formula & system & functional & remark & ¹⁷O principal hyperfine coupling constant (smallest in magnitude) [MHz] & intermediate-magnitude principal value of the ¹⁷O hyperfine tensor [MHz] & ¹⁷O A-tensor eigenvalue of largest magnitude [MHz] & core contribution to the ¹⁷O Fermi contact term [MHz] \\
\hline
monoclinic hafnia & hafnium-site osmium, charge +1, spin 3/2, about C1 symmetry, nucleus: O with 3 Hf at 2.06 to 2.13 Å, 2.77 Å from the atom with the most spin & hybrid DFT (HSE06) & - & -2.39 & -2.42 & -8.32 & 1.29 \\
cubic indium(III) oxide & oxygen-site selenium, charge +1, spin 1/2, about C1 symmetry, nucleus: O with 4 In at 2.17 to 2.26 Å, 3.31 Å from the atom with the most spin & hybrid DFT (HSE06) & this charge is never the stable one & -9.92 & -10.2 & -28.1 & 4.81 \\
B4 zinc(II) oxide & zinc-site rhenium, charge +2, spin 3/2, about Cs symmetry, nucleus: O with 1 Re at 1.92 Å and 3 Zn at 2.03 to 2.15 Å, 1.92 Å from the atom with the most spin & hybrid DFT (HSE06) & - & -2.81 & 4.36 & -11.4 & 3.05 \\
rutile titania & titanium-site manganese, charge -1, spin 2, about D2h symmetry, nucleus: O with 2 Ti at 1.86 to 1.87 Å and 1 Mn at 2.09 Å, 2.09 Å from the atom with the most spin, mean of 2 alike & hybrid DFT (HSE06) & - & -13.0 & -13.2 & -16.2 & 0.38 \\
periclase (magnesia) & complex of magnesium-site titanium and oxygen-site nitrogen, charge +2, spin 1/2, about C2v symmetry, nucleus: O with 6 Mg at 2.09 to 2.16 Å, 2.91 Å from the atom with the most spin, mean of 2 alike & hybrid DFT (HSE06) & - & -1.10 & -1.10 & -29.3 & 7.76 \\
hafnon (hafnium orthosilicate) & complex of hafnium-site lanthanum and hafnium-site lanthanum, charge 0, spin 1, about C1 symmetry, nucleus: O with 1 Si at 1.61 Å and 2 La at 2.35 to 2.39 Å, 5.57 Å from the atom with the most spin & hybrid DFT (HSE06) & the defect's images may have set the spin's place & 16.9 & 17.6 & -70.6 & 24.8 \\
monoclinic gallium(III) oxide & complex of gallium-site indium and gallium-site iron, charge 0, spin 5/2, on the Ga site with 6 O at a mean 2.00 Å and the Ga site with 6 O at a mean 2.00 Å, about C1 symmetry, nucleus: O with 1 Ga at 1.82 Å, 1 Fe at 1.94 Å and 1 In at 2.10 Å, 1.94 Å from the atom with the most spin & hybrid DFT (HSE06) & - & -10.7 & -12.9 & -18.8 & 3.64 \\
zircon (ZrSiO$_4$) & complex of an oxygen vacancy defect and zirconium-site yttrium, charge 0, spin 1/2, about Cs symmetry, nucleus: O with 1 Si at 1.63 Å and 2 Zr at 2.13 to 2.32 Å, 3.31 Å from the atom with the most spin, mean of 2 alike & hybrid DFT (HSE06) & this charge is never the stable one & -1.71 & -1.86 & -6.56 & 1.07 \\